gas-phase ion-pair formation e⁻ + Co(CO)2(NO)(SMe2) → Co(CO)2(NO)⁻ + Me2S⁺ + e⁻ | r²SCAN-D4//ωB97X-D3(BJ) (remark: not checked against measurements) | Eth (thermochemical, 0 K) 7.73 eV
wurtzite AlN [P63mc], Na on Al's site, net spin 2 μB at charge 0 and 1 μB at charge -1, in a metastable form at charge -1 | DD-r²SCAN (remark: such values missed their lab check) | vertical emission energy for radiative capture of an electron by the defect in charge state 0 3.89 eV | vertical excitation energy from the defect level to the CBM, initial charge state -1 5.49 eV | vertical transition energy for radiative hole capture, initial charge state -1 1.15 eV | vertical photoionization energy for hole emission from charge state 0 2.76 eV
Zn substituting for one Si atom in the outermost layer of the Si/Ti-terminated C54-TiSi2(131) surface, a < b < c setting | RPBE on rescaled rev-vdW-DF2 geometries (remark: the same calculation in rev-vdW-DF2 missed its lab check on pure metals) | formation energy of substitutional Zn on the Si site (referenced to the elemental solids) 0.54 eV | segregation energy E_seg with respect to the same type of site at a depth of 4.6 Å (negative if this site is favoured) -0.55 eV
theta-Al2O3, N_O-F_O, charge -1, spin 1/2, on the O site with 3 Al at a mean 1.83 Å and the O site with 4 Al at a mean 1.93 Å, about C1 symmetry, nucleus: O with 4 Al at 1.80 to 1.98 Å, 1.8 Å from the atom with the most spin | HSE (remark: this charge is never the stable one) | Fermi contact hyperfine coupling a_iso of ¹⁷O -74.4 MHz | ¹⁷O anisotropic HFCC A_aniso (A∥ = A_iso + 2A_aniso) -4.74 MHz | eQV_zz/h at the ¹⁷O nucleus -0.39 MHz | η 0.80 | net unpaired spin inside the atomic Voronoi polyhedron 0.045 electrons | atomic s spin population ρs (PAW sphere) 0.008 electrons
gaseous Mo(NH2NH)Cp2Cl | ωB97M-V//ωB97X-D3(BJ) | spin-splitting energy E(S = 1) − E(S = 0) 43.7 kJ/mol
a-In–Ga–Zn–O with cation ratio In:Ga:Zn = 1:1:4, O atom (bonded to 1 Ga and 3 Zn; 2.71 Å from the defect) at an O vacancy with one H 2.1 Å away (charge -1; as H on metal; the missing O was bonded to 1 Ga and 2 Zn; the metals nearest to the vacant site are Ga at 1.5 Å, Zn at 1.6 Å, Zn at 1.9 Å, Ga at 3.3 Å and Zn at 3.4 Å) | LAK on r²SCAN geometries (remark: such values missed their lab check; a learned potential made the glass; it may ionize in a larger cell; metals trap two of the electrons, and in HSE06 such forms are almost never as stable as charge +1) | nuclear quadrupole coupling constant C_Q of ¹⁷O 1.90 MHz
gaseous BH3(SMe2), name: (dimethyl sulfide)trihydridoboron | binary-encounter-Bethe (BEB) theory on G0W0 levels//ωB97X-D3(BJ) (remark: this method missed its lab check) | peak total electron-impact ionisation cross-section 13.4 Å²
H_int in a-InGaSnZnO, In:Ga:Sn:Zn = 2:1:1:2 | HSE06 (relaxed in HSE06) (remark: a learned potential made the glass; not checked against measurements; the RPA puts such levels lower in energy; some of its traps are shallow in r2SCAN, and may ionise in a larger cell) | standard deviation over samples of the +1/-1 occupancy level, each charge at its most stable site 0.22 eV
the reaction cyclo[CCCH2CH2CCCH2CH2]* + O* → cyclo[CCCH2CH2CCCH2CH]* + OH* on Ir(100) | harmonic transition-state theory on RPBE//rev-vdW-DF2 | log10 of the forward reaction rate per site in s⁻¹ at unit coverages and 200 °C 2.3 | log10 of the forward reaction rate per site in s⁻¹ at unit coverages and 300 °C 4.2 | log10 of the forward reaction rate per site in s⁻¹ at unit coverages and 400 °C 5.6 | 300 °C reverse rate constant per site at unit coverages, log10(k/s⁻¹) 2.8
a shorted capacitor of polar (Pca21) ZrO2 (001) between Ru(0001) electrodes, 8 cation planes thick, hcp Ru strained to fit the film, abrupt single-domain model, polarization counted from cubic fluorite, polarized from bottom to top, with one O moved from the film's outermost layer into the electrode at the top interface, one per 80 Å², neutral cell | r²SCAN+rVV10 (remark: this method missed its lab check; the electrode is strained by up to 5.5%; includes a slide or shear of the stack) | O transfer energy from the film into the electrode 4.19 eV
vacuum-separated ZrO2 (100) slab containing 6 cation planes and constructed from the non-centrosymmetric orthorhombic structure (space group Pca2_1), c-polar, 1×2 surface cell (51 Å²), clean faces, 1 Ta_Zr + 1 N_O, both at the outermost cation layer | LDA on r²SCAN+rVV10 geometries (remark: not checked against measurements) | ΔE_sol for host + monoclinic TaON → doped host + monoclinic ZrO2 0.040 eV per Ta | dopant-induced shift in the vacuum-level step ΔE_vac (dopant side minus far side) -0.26 eV
interstitial H in non-crystalline In-Ti oxide of metal ratio In:Ti = 5:1, EF at the CBM, referenced to ½H2 | HSE06 (relaxed in HSE06) (remark: a learned potential made the glass; not checked against measurements; single trapped electrons weren't searched, and may be lower in hybrids) | standard deviation of the site-dependent formation energy for the charge state q = +1 0.30 eV | SD over sites of the formation energy E_f in the -1 charge state (non-hydride configurations excluded at -1) 0.29 eV
the gas-phase ligand exchange Rh(EtCp)(chd) + AlCl3 → Rh(chd)Cl + Al(EtCp)Cl2, chd: 1,3-cyclohexadiene | transition-state theory with Eckart tunneling on ωB97M-V//ωB97X-D3(BJ) (remark: not checked against measurements; in ωB97M-V at 300 °C it's limited by the products' separation, so only an upper bound; overstated, as the saddle lies below the reactants) | log₁₀[k∞(100 °C)/(cm³ molec⁻¹ s⁻¹)] -27.6 | log₁₀[k∞(200 °C)/(cm³ molec⁻¹ s⁻¹)] -23.5 | log₁₀[k∞(300 °C)/(cm³ molec⁻¹ s⁻¹)] -20.8 | log₁₀[k∞(400 °C)/(cm³ molec⁻¹ s⁻¹)] -19.0
gallium zinc oxide (amorphous, 1 Ga per 1 Zn), O atom (bonded to 1 Ga and 3 Zn; 3.15 Å from the defect) at interstitial H (charge +1; as a hydroxyl; nearest metals Zn at 2.3 Å, Zn at 2.3 Å, Ga at 2.4 Å, Zn at 2.5 Å and Ga at 3.0 Å) | LAK on r²SCAN geometries (remark: such values missed their lab check; a learned potential made the glass) | nuclear quadrupole coupling constant C_Q of ¹⁷O 2.59 MHz
anatase TiO2 with 1 Lu for Ti and 1 Ta for Ti in 16 formula units, lowest arrangement found, stress-free | r²SCAN+rVV10 (remark: this method missed its lab check; the rutile cell can't hold a distortion that may lower it; these methods wrongly put other TiO2 phases below rutile) | relative energy (rutile = 0) 5.9 meV per formula unit
amorphous InGaZnO4 with 6.9 × 10¹⁴ OH groups/cm², reaction O-H* + AlEt3 → O-AlEt2* + C2H6 (first ligand exchange), computational cell spanning 1.16 nm^2 | r²SCAN+rVV10 (remark: one patch of a glass that a learned potential made) | vacuum-aligned highest occupied eigenvalue of the initial slab -5.87 eV | slab LUMO energy relative to vacuum before the reaction step -4.00 eV | change in outward dipole moment per cell from the initial surface to the transition state -0.14 e Å
extra oxygen atom in an interstitial position near the boundary between HfO2/SiO2 and the (001) face of Si0.5Ge0.5 strained to match silicon, a-SiO2, 0.1 Å from interface 1 = upper Si0.5Ge0.5(001) surface in contact with SiO2, 2-fold Si-bonded in the 0 state, 2-fold in the -2 state | HSE (remark: one site in one model; one charge is only metastable; the defect moves or rebonds away from this site; not converged with the cell's size; this method missed its lab check) | Et − Ev (0/-2), Si0.5Ge0.5 1.42 eV | thermodynamic transition level (0/-2), energy below the conduction band edge of Si0.5Ge0.5 -0.68 eV | 0/-2 trap level above the valence band edge of amorphous SiO2 5.90 eV | (0/-2) charge transition level below the CBM of amorphous SiO2 1.57 eV | 0/-2 trap level above the valence band edge of amorphous HfO2 5.12 eV | (0/-2) charge transition level below the CBM of amorphous HfO2 0.43 eV
wurtzite GaN co-doped with Mg (16.7% of cation sites) and Ti (16.7% of cation sites), (0001)-oriented film at -2% biaxial strain, single Ga32Mg8Ti8N48 special quasirandom structure, lowest unconstrained polarization-switching path found for 48 formula units | HSE06 on r²SCAN+rVV10 geometries (remark: not checked against measurements) | polarization switching barrier 94.4 meV per formula unit
a-In–Ga–Zn–O with cation ratio In:Ga:Zn = 3:2:1, O atom (bonded to 1 In and 2 Ga; 3.89 Å from the defect) at interstitial H (charge -1; as H on metal; nearest metals In at 1.9 Å, In at 1.9 Å, Zn at 2.3 Å, In at 2.7 Å and Ga at 3.3 Å) | HSE06 on r²SCAN geometries (remark: such values missed their lab check; a learned potential made the glass; usually not the lowest form at this charge) | nuclear quadrupole coupling constant C_Q of ¹⁷O 5.13 MHz
bare TiN(100), surface Ti atom (bonded to 5 N, and to S of the adsorbate; level with the adsorbate-free surface's top heavy atom) beside intact adsorbed COS, coverage 0.86 per nm² | r²SCAN+rVV10 | smallest bond length d(Ti–N) 2.00 Å | maximum bond distance r_max(Ti–N) 2.23 Å | Ti–S(ads) bond length 2.60 Å
Zn(C2H5)2 adsorbed on the Mo(110) surface precovered with 5.3 × 10^14 I atoms/cm², periodic surface cell of 1.12 square nanometres | RPBE//rev-vdW-DF2 (remark: the same calculation in rev-vdW-DF2 missed its lab check on clean surfaces) | adsorption energy E_ads (negative = bound) 0.96 eV
gallium zinc oxide (amorphous, 1 Ga per 5 Zn), O atom (bonded to 4 Zn; 3.79 Å from the defect) at interstitial H (charge -1; as a hydroxyl; nearest metals Zn at 2.3 Å, Zn at 2.3 Å, Zn at 2.4 Å, Zn at 2.4 Å and Zn at 2.5 Å) | r²SCAN (remark: not checked against measurements; a learned potential made the glass; it may ionize in a larger cell; metals trap two of the electrons, and in HSE06 such forms are almost never as stable as charge +1; includes a lasting rearrangement of the glass; without the cell's charged background, about 0.2 eV higher per unit of positive charge; with the core hole its sign may differ) | initial-state O 1s core-level shift (CLS) from the mean O binding energy in the defect-free film -0.42 eV | initial-state contribution to the O 1s binding energy shift, referenced to the same atom with no defect present -0.23 eV
a-HfO2 with OH coverage of 6.7 nm⁻², surface Hf atom (bonded to 6 O, and to O of the adsorbate; 3.0 Å below the adsorbate-free surface's top heavy atom) beside intact adsorbed SiMe3(OH), 0.84 nm⁻² coverage | HSE06 ΔSCF on r²SCAN+rVV10 geometries (remark: its lab check passed, but had no case like this; one small patch, and a learned potential made the glass; less sure for a transition metal in a compound) | ΔBE(Hf 4f7/2) vs. the substrate peak 0.47 eV
adsorbate-free β-Ga2O3(010), C atom (bonded to H, O and 2 C) of intact adsorbed iPrOH, 0.73 nm⁻² coverage | r²SCAN ΔSCF on r²SCAN+rVV10 geometries (remark: not checked against measurements; the surface is metastable, as it has a lower form) | ΔEB(C 1s) relative to C(H, O, 2 C) in gaseous iPrOH 0.39 eV | initial-state part of the C 1s shift (relative to C bonded to H, O and 2 C in gaseous iPrOH) 1.56 eV | final-state (screening) part of the C 1s shift (relative to C bonded to H, O and 2 C in gaseous iPrOH) -1.17 eV